Simulation summary

rev-vdW-DF2 predicts that the reaction Ru(CH2CHCHCH2)(PhEt)* → Ru(CH2CHCHCH2)* + PhEt* on Ru(0001) precovered with 0.6 PhEt per nm² (1.59 nm² cell, PhEt: ethylbenzene) (remark: this method missed its lab check on clean surfaces' barriers; the clean surface was searched harder than the layer) has a ΔE$_{TS}$ relative to the clean surface (gas-phase reference for both) of 0.67 eV. RPBE//rev-vdW-DF2 gives the reaction MoCp(CO)2(NO)* → MoCp(CO)2* + NO* on Mo(110) precovered with 1.1 (Cp) per nm² (1.75 nm² cell) (remark: only an estimate, as no saddle converged; the clean surface's value is doubtful) a ΔE$_{TS}$ relative to the clean surface (gas-phase reference for both) of -0.02 eV. optB88-vdW//rev-vdW-DF2 gives the O$_2$* → 2 O* step over Rh(111) with ethylcyclopentadienyl (EtCp) preadsorbed at 1.9 ligands/nm² (slab cell with a surface area of 1.57 nm²) (remark: the same calculation in rev-vdW-DF2 missed its lab check on clean surfaces' barriers; the clean surface's value is doubtful; the clean surface's cell may differ in width) a ΔE$_{TS}$ relative to the clean surface (gas-phase reference for both) of -0.32 eV. RPBE//rev-vdW-DF2 gives the reaction AlH3(N(CH3)3)* → AlH3* + N(CH3)3* on Al/Ni-terminated NiAl(110) precovered with 8.5 CO per nm² (slab cell with a surface area of 0.94 nm²) (remark: only an estimate, as no saddle converged; the clean surface's value is doubtful) a ΔE$_{TS}$ relative to the clean surface (gas-phase reference for both) of 1.87 eV.